First-principles data

ReTa4 [R-3m, no. 166] by r2SCAN meta-GGA -> average DOS within approximately ±0.2 eV of the Fermi level 0.834 states/eV per atom
Cd4Bi [P-3m1], on the lattice of In4Bi by optB86b-vdW -> average DOS within approximately ±0.2 eV of the Fermi level 0.459 states/eV per atom
Ti4ZnInO2 [P-6m2] by DFT (PBEsol) -> average DOS within approximately ±0.2 eV of the Fermi level 0.653 states/eV per atom, G_Hill 75.82 GPa, Young's modulus (Voigt–Reuss–Hill average) 194.7 GPa, elastic stiffness coefficient c11 233.3 GPa, elastic stiffness coefficient c12 99.22 GPa, elastic stiffness coefficient c13 110.0 GPa
Ca3MgN [Pm-3m, no. 221] by WC -> average DOS within approximately ±0.2 eV of the Fermi level 0.707 states/eV per atom
Ni3Rh2 [I4/mmm, no. 139] by SOGGA -> average DOS within approximately ±0.2 eV of the Fermi level 1.905 states/eV per atom, spin polarization ratio near the Fermi energy -12.73 %, largest atomic spin magnetic moment 0.373 μ_B
PtRu4Ti [F-43m, no. 216], on the lattice of TiCo4Pt by DFT (PBEsol) -> average DOS within approximately ±0.2 eV of the Fermi level 1.133 states/eV per atom
MoSi2-type AlAu2, +2% biaxial strain in the (110) plane by HSE06 hybrid DFT -> average DOS within approximately ±0.2 eV of the Fermi level 0.199 states/eV per atom, mean Fermi velocity ⟨vF⟩ 13.34 10⁵ m/s, half-trace of the in-plane stress tensor (compression negative) 2.171 GPa
Ir2MoTa [I-4m2, no. 119] by rev-vdW-DF2 -> average DOS within approximately ±0.2 eV of the Fermi level 0.898 states/eV per atom, mean Fermi velocity ⟨vF⟩ 4.046 10⁵ m/s